First-principles data

* Ti-substituted 2H-MoSe2 (P63/mmc, 4.17% of Mo replaced, N_Ti = 6.7×10²⁰ cm⁻³), layered bulk, periodic dopants (q = 0), undoped r2SCAN+rVV10 cell, w/o SOC: LAK on r²SCAN+rVV10 geometries (remark: not checked against measurements; one dopant per cell can't show mixed charge states) free holes per dopant 2
* N_S-doped HfS2 (P-3m1) at 2.08% site fraction, 6.2×10²⁰ N/cm³, layered bulk, periodic dopants (q = 0), undoped r2SCAN+rVV10 cell, w/o SOC: HSE06 on r²SCAN+rVV10 geometries (remark: not checked against measurements) free holes per dopant 1, computed band gap Eg of the undoped host 1.854 eV
* AlSb (F-43m) with Be on 1.56% of the Al sites (2.7×10²⁰ cm⁻³), periodic array of neutral dopants, at the undoped r2SCAN+rVV10 lattice, no spin-orbit coupling: LAK on r²SCAN geometries (remark: not checked against measurements) free holes per dopant 1
* CdTe:Na (F-43m, N_Na = 2.3×10²⁰ cm⁻³, 1.56% of Cd sites), periodic doping, neutral charge state, lattice vectors held at pristine r2SCAN+rVV10 values, SOC off: LAK on r²SCAN geometries (remark: not checked against measurements) free holes per dopant 1
* N-substituted ZnTe (F-43m, Te-site dopant fraction 6.25%, dopant concentration 1.1×10²¹ cm⁻³), periodic doping, neutral charge state, lattice vectors held at pristine r2SCAN+rVV10 values, SOC off: LAK on r²SCAN geometries (remark: not checked against measurements) free holes per dopant 1
* AlAs:Be (F-43m, N_Be = 3.4×10²⁰ cm⁻³, 1.56% of Al sites), neutral dopants in a periodic supercell, undoped r2SCAN lattice parameters, without SOC: TASK on r²SCAN geometries (remark: not checked against measurements) free holes per dopant 1